HSE06 gives substitutional Si on the C site near the SiO2/4H-SiC(1-100) interface (4H-SiC side of interface 1, depth 0.7 Å, site with 4 Si neighbors) (remark: one site in one model) a net magnetic moment (spin only) in charge state +3 of 1 μ_B, a Si–O bond length, the shortest bond of the Si atom, in charge state +3 of 1.609 Å, an IAO atomic charge of Si for the defect in charge state +3 of 1.05 e and a Hirshfeld spin on the main spin-bearing atom, Si, q = +3 of 0.21 μ_B.